{"compound": "Ca8IrPd2", "space_group": "C2/m", "system": "193Ir Mössbauer spectrum", "method": "r²SCAN", "Ir quadrupole splitting [mm/s]": -1.40, "iridium electric field gradient (Vzz) [×10²¹ V/m²]": -8.90, "(Vxx − Vyy)/Vzz at the Ir site": 0.34}
{"compound": "amorphous germanium-antimony-selenium-sulfur (11 at.% Ge, 20 at.% Sb, 51.1 at.% Se and 17.9 at.% S)", "method": "a learned potential", "⟨CN⟩": 2.460}
{"compound": "Co(CO3)(O2)", "space_group": "#1", "method": "r2SCAN+U+rVV10", "V/N [Å3/atom]": 11.7}
{"compound": "EuIrGe2", "space_group": "#63", "system": "193Ir Mössbauer spectroscopy", "method": "r²SCAN", "Ir quadrupole splitting [mm/s]": 1.03, "iridium electric field gradient (Vzz) [×10²¹ V/m²]": 6.06, "(Vxx − Vyy)/Vzz at the Ir site": 0.79}
{"compound": "Sr3Al3Ge2SbO14", "space_group": "#150", "system": "v_Sb", "method": "HSE06", "remark": "further charges may be stable", "transition level (−/3−) above Ev [eV]": 3.10, "transition level (−/3−) below Ec [eV]": 2.37, "transition level (3−/4−) above Ev [eV]": 3.22, "transition level (3−/4−) below Ec [eV]": 2.25}
{"compound": "V2FeCo", "space_group": "#123", "method": "r2SCAN+SOC", "MCA constant [MJ/m³]": -0.41, "E_MAE [meV per magnetic atom]": -0.031}
{"compound": "hexagonal AuSn(0001)/cubic InAs(111)A junction", "method": "r2SCAN+rVV10", "interface dipole barrier [eV]": -0.94}
{"compound": "geikielite (MgTiO3)", "space_group": "R-3", "system": "on the r2SCAN structure", "method": "G₀W₀@PBE", "theoretical band gap [eV]": 5.68, "measured": "band gap = 3.7 eV (geikielite)"}
{"compound": "Sc2S3", "space_group": "Fddd", "system": "Mn on Sc's site, site 16g at 0.12 0.12 0.04, in the growth that favours it most", "method": "r2SCAN with HSE06 band edges", "defect formation energy of the +1 charge state for EF at the valence band edge [eV]": -0.21, "defect formation energy of the 0 charge state for EF at the valence band edge [eV]": 0.49}
{"compound": "SrZn2O3", "space_group": "#71", "system": "Cl_O, site 2c at 0.5 0.5 0, in the growth that favours it most", "method": "r2SCAN with HSE06 band edges", "remark": "further charges may be stable", "defect formation energy of the +1 charge state for EF at the valence band edge [eV]": -0.28}
{"compound": "PdSe2/PtSe2 bilayer", "method": "r2SCAN+rVV10", "interfacial dipole step ΔV [eV]": -0.047}
{"compound": "tin(II) phosphite", "space_group": "#9", "method": "r2SCAN+rVV10", "one-dimensional r.m.s. amplitude of vibration of tin atoms at 298 K [Å]": 0.114, "one-dimensional r.m.s. amplitude of vibration of hydrogen atoms at 298 K [Å]": 0.177, "one-dimensional r.m.s. amplitude of vibration of phosphorus atoms at 298 K [Å]": 0.100, "one-dimensional r.m.s. amplitude of vibration of oxygen atoms at 298 K [Å]": 0.123}